DFT results

r2SCAN+rVV10 gives P63/mmc MoS2(0001) on P63mc ZnO(0001)A a work of separation of 0.63 J/m², a shortest distance across of 2.60 Å and an interface dipole of -0.29 eV.

r2SCAN+rVV10 gives δ-NbN(100) on Sb(0001) a work of separation of 0.77 J/m², a shortest distance across of 2.93 Å and a contact potential of -1.19 eV.

r2SCAN+rVV10 gives Ti2AlN(0001) on trigonal Si3N4(10-10) (remark: this method failed a lab check: work of separation) a work of separation of 4.53 J/m².

r2SCAN+rVV10 predicts that Im-3m Mo(111) on P6/mmm VB2(10-11) has a work of separation of 4.07 J/m², a shortest distance across of 2.04 Å and a contact potential of -0.72 eV.

r2SCAN+rVV10 gives TmIn3(100) on Bi4Si3O12(100) (remark: this method failed a lab check: work of separation) a work of separation of 2.37 J/m².

r2SCAN+rVV10 predicts that Fm-3m ScSb(100) on P21/m MoTe2(001) has a work of separation of 0.35 J/m², a shortest distance across of 3.12 Å and a contact potential of -0.47 eV.

r2SCAN+rVV10 gives RbSmS2(11-20) on YCuS2(001) a work of separation of 0.62 J/m², a shortest distance across of 2.17 Å and an interface dipole of -1.07 eV.

r2SCAN+rVV10 predicts that MgCN2(01-12) on SrCaGe(001) has a work of separation of 0.57 J/m², a shortest distance across of 2.61 Å and an interface dipole of 0.33 eV.